First-principles data

According to PBEsol, Sn substituting for In (9-fold site) in La5In3O (Fmmm) (1 in 12) has a mean density of states in a window of roughly ±0.4 eV centred on EF of 1.026 states/eV per atom.
At the PBEsol level, a (100) film of TiWCu (about 8 Å thick (on the ordered crystal's own axes)) shows a unit-cell parameter a of 3.130 Å, a unit-cell parameter b of 8.767 Å, an average nearest-neighbor distance ⟨dNN⟩ of 2.567 Å and a thickness between the outermost atoms of 6.140 Å.
According to TM, tetragonal Na4Se4Sn(001) (P-421c, No. 114) (10.9 Å thick film) has a calculated lowest direct band-gap energy E_dir of 1.861 eV.
According to PBEsol, cubic InMgPt (F-43m, No. 216) has a bulk modulus B0 of 93 GPa.
At the HSE06 level, a neutral native As interstitial in trigonal AsPdZr (P31m, No. 157) (27-atom host supercell) shows a mean density of states in a window of roughly ±0.4 eV centred on EF of 0.344 states/eV per atom.
At the BLYP level, substitutional Cu on the Pt site (4-fold site) in orthorhombic Ga4Pt3Y2Zn (C222, No. 21) (1-in-9 replacement) shows a mean density of states in a window of roughly ±0.4 eV centred on EF of 0.506 states/eV per atom.
According to r2SCAN, Au substituting for Cu in Mg2NiCu (Fm-3m) (1 in 8) has a unit-cell parameter a of 6.150 Å, a mean dopant–neighbour distance over the 8 closest atoms of 2.704 Å and a volume change per atom of 1.040 %.
According to r2SCAN, a neutral Mo interstitial in MoCoGe4 (Pmc21) (24-atom cell) has a mean density of states in a window of roughly ±0.4 eV centred on EF of 0.378 states/eV per atom.
At the LDA level, Zr4SiGeAs2Te4 (I-42m) (remark: doubtful: it includes the strain energy of another functional's geometry) shows a mixing enthalpy with respect to P-4m2 Zr2GeAsTe2 and P-4m2 Zr2SiAsTe2 of 3.133 meV/atom.
At the HSE06 level, monoclinic Cs3F6Ir(010) (C2/m, No. 12) (9.6 Å thick film) shows a calculated lowest direct band-gap energy E_dir of 3.257 eV.
According to HSE06, substitutional Au on the Pt site in monoclinic As4Ba3Pt (C2/m, No. 12) (1-in-5 replacement) (remark: doubtful: the k-mesh, or the interpolation on it, may be too coarse) has a substitution energy of 1.33 eV.
According to PBEsol, rhombohedral FeGe2Y(11-20) (R-3m, No. 166) (4.0 Å thick film) (remark: not the ground state) has a mean density of states in a window of roughly ±0.2 eV centred on EF of 1.049 states/eV per atom, a spin polarization around the Fermi energy of -49.20 % and a largest atomic spin magnetic moment of 2.322 μ_B.